First-principles data

| Compound | Case | Functional | Remark | Thermochemical threshold energy at 0 K [eV] |
|---|---|---|---|---|
| loss of Cl⁻ from MoFCl on gas-phase electron attachment to leave neutral MoF | - | CCSD(T)//ωB97X-D3(BJ) | not checked against measurements | 0.53 |
| appearance of H⁺ from gaseous RhH2F under electron impact (co-products: RhHF + 2 e⁻) | - | r²SCAN-D4//ωB97X-D3(BJ) | not checked against measurements; a species has a lower, rearranged form | 16.46 |
| the gas-phase dissociative electron attachment e⁻ + CH2OH → CH2 + OH⁻ | parent molecule: hydroxymethyl radical | B2GP-PLYP-D3(BJ)//ωB97X-D3(BJ) | not checked against measurements | 2.74 |
| appearance of F⁺ from gaseous MoF6 under electron impact (co-products: MoF5 + 2 e⁻) | - | CCSD(T)//ωB97X-D3(BJ) | not checked against measurements; some of this molecule's thresholds have a large triples correction | 21.03 |
| F⁻ formation from gaseous BF2Cl by electron-induced ion-pair dissociation, leaving BFCl⁺ | - | CCSD(T)//ωB97X-D3(BJ) | not checked against measurements | 11.74 |
| gas-phase dissociative ionization e⁻ + InCl2(SMe) → InCl(SMe) + Cl⁺ + 2 e⁻ | - | B2GP-PLYP-D3(BJ)//ωB97X-D3(BJ) | not checked against measurements | 16.59 |
| gas-phase dissociative electron attachment e⁻ + SnMeF3 → SnMeF2⁻ + F | - | r²SCAN-D4//ωB97X-D3(BJ) | not checked against measurements | 2.07 |
| gas-phase ion-pair formation e⁻ + HfI(NMe2)2 → HfI(NMe2)⁺ + NMe2⁻ + e⁻ | - | PBE0-D3(BJ)//ωB97X-D3(BJ) | not checked against measurements | 9.90 |
| dissociative attachment process e + GeCl3(NSi2H6) → Cl + GeCl2(NSi2H6)⁻ in the gas phase | - | B2GP-PLYP-D3(BJ)//ωB97X-D3(BJ) | not checked against measurements | 0.36 |
| EI fragmentation SrCl + e⁻ → Cl⁺ + Sr + 2e⁻ in the gas phase | - | PBE0-D3(BJ)//ωB97X-D3(BJ) | not checked against measurements | 17.33 |
| gas-phase EI fragmentation pathway Si(SiH3)F3 + e⁻ → [SiF3]⁺ + SiH3 + 2e⁻ | - | r²SCAN-D4//ωB97X-D3(BJ) | not checked against measurements | 12.52 |
| F⁻ formation from gaseous TiF4(CO) by electron-induced ion-pair dissociation, leaving TiF3(CO)⁺ | - | r²SCAN-D4//ωB97X-D3(BJ) | not checked against measurements | 10.41 |
| gas-phase ion-pair formation e⁻ + InCl2(StBu) → InCl2⁻ + StBu⁺ (rearranged) + e⁻ | - | ωB97M-V//ωB97X-D3(BJ) | not checked against measurements | 5.93 |
| electron-impact ion-pair formation from gas-phase RuF2(OH) yielding RuF2⁺ and OH⁻ | - | PBE0-D3(BJ)//ωB97X-D3(BJ) | not checked against measurements | 11.16 |
| gas-phase dissociative ionization e⁻ + 1,3-C4H6 → CH2CHCCH2⁺ + H + 2 e⁻ | parent molecule: 1,3-butadiene | CCSD(T)//ωB97X-D3(BJ) | - | 11.84 |
| gas-phase dissociative ionization e⁻ + AlMe2(OSiMe3) → AlMe2 + OSiMe3⁺ (rearranged) + 2 e⁻ | - | B2GP-PLYP-D3(BJ)//ωB97X-D3(BJ) | not checked against measurements | 11.84 |